Computed values

Within harmonic transition-state theory on rev-vdW-DF2, the reaction CC(C)CHCHCC* → CCHCHC(C)C* + C* on Ru(10-15) (remark: this method missed its lab check on barriers) is found to have a log₁₀ of the forward rate constant kf (s⁻¹) at 200 °C of -5.3, a log₁₀ of the forward rate constant kf (s⁻¹) at 300 °C of -2.1, a log₁₀ of the forward rate constant kf (s⁻¹) at 400 °C of 0.2 and a common logarithm of the rate constant of the back reaction in s⁻¹ per site, at 300 °C and unit coverages of -0.1.
Within harmonic transition-state theory on r2SCAN+rVV10//rev-vdW-DF2, N2H4* → NH2NH* + H* on Mo(110) precovered with 8.0 O/nm² (lateral cell area: 1.12 nm²) (remark: the same calculation in rev-vdW-DF2 missed its lab check on clean surfaces' barriers; the barrier may be too high, as the path starts above the reactants' lowest state) is found to have a log₁₀ of the forward rate constant kf (s⁻¹) at 200 °C of 2.8, a log₁₀ of the forward rate constant kf (s⁻¹) at 300 °C of 4.5, a log₁₀ of the forward rate constant kf (s⁻¹) at 400 °C of 5.6 and a common logarithm of the rate constant of the back reaction in s⁻¹ per site, at 300 °C and unit coverages of -3.5.
the reaction CH2CHCCH2* + O* → CH2CHCCH* + OH* on Rh(211) was studied in harmonic transition-state theory on optB88-vdW//rev-vdW-DF2 (remark: the same calculation in rev-vdW-DF2 missed its lab check on barriers), where its lg(kf/s⁻¹) at 200 °C, site-normalised, unit coverages equals 3.4, its lg(kf/s⁻¹) at 300 °C, site-normalised, unit coverages equals 5.0, its lg(kf/s⁻¹) at 400 °C, site-normalised, unit coverages equals 6.2 and its common logarithm of the rate constant of the back reaction in s⁻¹ per site, at 300 °C and unit coverages equals 0.3.
the reaction HCl* → Cl* + H* on Mo/Si-terminated tetragonal MoSi2(110) was studied in harmonic transition-state theory on rev-vdW-DF2 (remark: this method missed its lab check on barriers; the saddle is mainly another motion than the bond's breaking), where its log₁₀ of the forward rate constant kf (s⁻¹) at 200 °C equals 12.9, its log₁₀ of the forward rate constant kf (s⁻¹) at 300 °C equals 12.9, its log₁₀ of the forward rate constant kf (s⁻¹) at 400 °C equals 12.9, its common logarithm of the rate constant of the back reaction in s⁻¹ per site, at 300 °C and unit coverages equals 2.5 and its log10 of the reactive sticking probability at 300 °C equals 0.0.
Within harmonic transition-state theory on optB88-vdW//rev-vdW-DF2, the reaction CCH2CH2C* → CCH2CHC* + H* on Ir(111) (remark: the same calculation in rev-vdW-DF2 missed its lab check on barriers) is found to have a log₁₀ of the forward rate constant kf (s⁻¹) at 200 °C of 2.8, a log₁₀ of the forward rate constant kf (s⁻¹) at 300 °C of 4.6, a log₁₀ of the forward rate constant kf (s⁻¹) at 400 °C of 5.9 and a common logarithm of the rate constant of the back reaction in s⁻¹ per site, at 300 °C and unit coverages of 6.7.